| compound | symmetry | case | method | remark | result | measured |
|---|---|---|---|---|---|---|
| Ge₂CO₂ | I-4m2 | under biaxial strain of -0.5% in the (001) plane | SevenNet-l3i5+D3(BJ) (machine-learned potential) | doubtful: it relaxed to a cell whose proportions differ from the given one's by over 8% | lowest optical-branch frequency at the BZ center (negative for an imaginary mode) 144.1 cm⁻¹ | - |
| TiNbAl6 | Cmmm | - | PET-OMat-S (machine-learned potential) | - | lowest optical-branch frequency at the BZ center (negative for an imaginary mode) 149.7 cm⁻¹ | - |
| Pb₂SnSe₃ | Immm | - | r2SCAN | - | lowest optical-branch frequency at the BZ center (negative for an imaginary mode) -62.57 cm⁻¹ | - |
| ordered HgSe₀.₂Te₀.₈ | I4/mmm | - | rev-vdW-DF2 | - | lowest optical-branch frequency at the BZ center (negative for an imaginary mode) 20.58 cm⁻¹ | - |
| Ag2AuSn | F-43m | - | MACE-MPA-0 (machine-learned potential) | - | lowest optical-branch frequency at the BZ center (negative for an imaginary mode) 72.42 cm⁻¹ | - |
| InAlPAs | R3m | - | PBEsol | - | lowest optical-branch frequency at the BZ center (negative for an imaginary mode) 66.09 cm⁻¹ | - |
| wurtzite magnesium monoxide | P6₃mc | external pressure of 4.5 GPa | PBEsol | - | lowest optical-branch frequency at the BZ center (negative for an imaginary mode) 294.2 cm⁻¹; average ε_∞ 2.971; orientationally averaged refractive index in the long-wavelength limit 1.724; optical birefringence (extraordinary minus ordinary) 0.001 | MgO (Fm-3m) at ambient pressure: electronic permittivity = 3 (square of refractive index), refractive index = 1.74 (at 589 nm) |
| Bi₃Sb₂Te₅ | R-3m | - | PET-OMAD-S (machine-learned potential) | - | lowest optical-branch frequency at the BZ center (negative for an imaginary mode) 37.16 cm⁻¹ | - |